Compound, Case, Method, Remark, Result
amorphous Al2O3 with 7.2 OH per nm², "reaction [C6H6N]* + Mo(CO)6 → [C6H6N]Mo(CO)5* + CO at a full inhibitor layer of aniline (bound by aniline + OH* → C6H6N* + H2O; 4.5 per nm²), 1.11 nm² cell, gas at 10 Pa", transition-state theory on optB88-vdW//r2SCAN+rVV10, "not checked against measurements; from a constrained structure, not a true saddle; one patch of a glass that a learned potential made; the slab has a lower form; with estimated vibrations", "activation energy of the reaction from the adsorbed state, from the local Arrhenius slope at 250 °C 6.07 eV; log10(k/s⁻¹) from the adsorbed state at 250 °C -46.2; log10 of the reaction probability at 250 °C -59.2"
amorphous Si3N4 surface with 4.3 NH2 nm⁻² and 4.3 NH nm⁻², "reaction [C5H7O2]* + HfI4 → I* + [C5H7O2]HfI3 at a full inhibitor layer of acetylacetone (enol) (bound by Hacac + NH2* → C5H7O2* + NH3; 3.4 per nm²), less one molecule per cell,, 1.16 nm² supercell, gas pressure 10 Pa", transition-state theory on HSE06-D3(BJ)//r2SCAN+rVV10, not checked against measurements; its edge-sharing tetrahedra may be unusually reactive; one patch of a glass that a learned potential made; the slab has a lower form; with estimated vibrations, "activation energy of the reaction from the adsorbed state, from the local Arrhenius slope at 250 °C 2.11 eV; log10(k/s⁻¹) from the adsorbed state at 250 °C -7.2; log10(k_−1/s⁻¹) for the reverse step at 250 °C -4.6; Ea for desorption of the gaseous product (Arrhenius, 250 °C) 0.96 eV; log10 of the desorption rate constant of the gaseous product in s⁻¹ at 250 °C 10.3; log10 of the reaction probability at 250 °C -8.7"